DFT results

compound; symmetry; case; method; D(E) averaged from about 0.4 eV below to about 0.4 eV above EF [states/eV per atom]
IrTiP; Pnma; neutral titanium-on-iridium antisite defect, 24-atom host supercell; DFT (r2SCAN); 0.486
Ga₆RhIr₂; P3̄m1; neutral iridium vacancy defect, 36-atom host supercell; DFT (PBEsol); 0.428
IrSb; P6₃/mmc; ruthenium-on-iridium substitution, 1 of 24 replaced; DFT (r2SCAN); 0.463
In₂AgSc₃; P3̄m1; gold-on-silver substitution, 1 of 6 replaced; hybrid DFT (HSE06); 0.507